First-principles data

crystal; symmetry; expt.; method; remark; result
lithium samarium copper arsenide Li2SmCuAs2; P6_3mc; -; DFT-r2SCAN; 4f moments left out; total magnetic moment per atom 0.00 μB per atom
LiBaAu; P-6m2; -; DFT-PBE; -; total magnetic moment per atom 0.00 μB per atom
Na2MoO4; Fddd; Na2MoO4 (Fd-3m): optical gap = 4.57 eV (absorption edge from [F(R)hv]^2 plot, UV-Vis diffuse reflectance); DFT-r2SCAN; -; calculated energy band gap 4.57 eV
NbP3; Pnma; -; DFT-PBEsol; -; "volumetric mass density 4.52 g cm⁻³; density of states at the Fermi level 0.46 per eV per atom"
Sr2CaAl3; R-3m; -; DFT-r2SCAN; -; average volume per atom 28.4 Å^3/atom
N2 P1 Rb1; Fd-3m; -; DFT-r2SCAN; -; average volume per atom 13.1 Å^3/atom
RhAuZn2; P4/mmm; -; DFT-r2SCAN; -; "volumetric mass density 12.43 g cm⁻³; E_hull (compound itself excluded from the hull) 23 meV/atom; cohesive energy 3.33 eV atom⁻¹; density of states at the Fermi level 0.32 per eV per atom"
magnesium hafnium sulfide MgHf2S4; P2/m; -; DFT-r2SCAN; -; "imaginary part of the interband dielectric function averaged over 800–2500 nm 4.6; spectrally averaged (700–1350 nm) volume-normalised absorption of a small nanosphere in water 21.6 μm² per μm³; spectrally averaged (400–700 nm) volume-normalised absorption of a small nanosphere in water 7.9 μm² per μm³"
Li5Al3Si2P2; I-4m2; -; DFT-HSE06; -; formation energy -0.54 eV atom⁻¹
rubidium barium scandium bromide RbBaScBr6; P2_1; -; DFT-HSE06; -; calculated energy band gap 4.67 eV
Cs2AgLaF6; Fm-3m; -; DFT-r2SCAN; -; total magnetic moment per atom 0.00 μB per atom
silver aluminum iodide AgAlI4; I-4; -; r2SCAN+rVV10; -; static dielectric constant κ 5.4
Au2(SO4)3; Cc; -; G0W0 with spin-orbit coupling; -; calculated energy band gap 3.73 eV
beryllium indium gallium fluoride BeInGaF4; Pnma; -; r2SCAN with independent particles and HSE06's gap, where absorption reaches 1 per μm; by direct transitions alone, 0.28 eV above the indirect gap; absorption onset (α = 1 μm⁻¹) 3.03 eV
LuScAl2O6; P-3m1; -; DD-r2SCANH with spin-orbit coupling; -; calculated energy band gap 7.07 eV
molybdenum nickel aluminum boride Mo4Ni3Al5B4; Pmmm; -; a learned potential, Reuss's bound at 300 K, on a structure that the potential relaxed and DFT didn't; -; Reuss-averaged bulk modulus BR at 300 K (ML potential) 196.9 GPa
beryllium aluminum telluride BeAl2Te4; I-42m; -; r2SCAN+rVV10; -; "volumetric mass density 4.72 g cm⁻³; cohesive energy 3.57 eV atom⁻¹"
Li2TeO3; Cmc21; -; r2SCAN+rVV10; -; static dielectric constant κ 6.7
calcium palladium hydride Ca2PdH4; I4/mmm; -; DFT-r2SCAN; -; "volumetric mass density 3.67 g cm⁻³; cohesive energy 3.13 eV atom⁻¹; density of states at the Fermi level 0.134 per eV per atom"
LiCaAuSn; F-43m; -; DFT-PBEsol; -; 300 K nanowire resistivity for a square cross section 8 nm on a side 149.4 μΩ-cm
C1 Hf2 N4; P-3m1; -; r2SCAN, of the electrons alone, at long wavelengths; -; "n 2.438; linear birefringence 0.335"
lithium yttrium oxide LiYO2; R-3m; -; DFT-r2SCAN; -; formation energy -3.07 eV atom⁻¹
cesium lithium zirconium telluride Cs2Li2ZrTe4; C2/m; -; DFT-r2SCAN; -; optical dielectric constant calculated with r2SCAN 6.93
molybdenum palladium phosphide Mo4PdP5; P6_3/mmc; -; DFT-r2SCAN; -; "volumetric mass density 7.31 g cm⁻³; cohesive energy 4.98 eV atom⁻¹; density of states at the Fermi level 0.297 per eV per atom"